PBEsol gives a Cr<sub>Ca</sub> center in Cu<sub>2</sub>CaO<sub>3</sub> (space group Pmmn, orthorhombic) (1 out of 8) (remark: doubtful: the cells may be in different spin or electronic states, so their differences needn't come from the stated change) an average DOS within approximately ±0.4 eV of the Fermi level of 0.334 states/eV per atom.